Simulation summary

| crystal | symmetry | method | E_f [eV/atom] | observed |
|---|---|---|---|---|
| NaLi2Bi | Fm-3m | r2SCAN+rVV10 | -0.60 | - |
| Y₂O₃ (yttrium sesquioxide) | Pbcn | r2SCAN | -3.81 | Y2O3 (C): formation enthalpy = -1905.3 kJ/mol, or -3.9494 eV/atom (298 K) |
| orthorhombic BaZn₂As₂ | - | HSE06 | -0.81 | - |
| LiBa2LaPb2 | P-4m2 | r2SCAN | -0.71 | - |
| SnP₂S₆ | R3 | HSE06 | -0.33 | - |
| CaSnO₃ (calcium metastannate) | R3c | r2SCAN | -2.47 | - |
| Zr5SiBi3 | P63/mcm | r2SCAN+rVV10 | -0.65 | - |
| ordered InI₀.₅Br₀.₅ | Amm2 | r2SCAN+rVV10 | -0.62 | - |
| Li₆Zr₂Pt₄Cd₃ | I4/mmm | PBEsol | -0.56 | - |
| BC₂N | Pmm2 | r2SCAN | -0.15 | - |
| SrTl₅ | P-62m | r2SCAN | -0.18 | - |
| BaLa2CdO5 | I4/mcm | r2SCAN | -2.91 | - |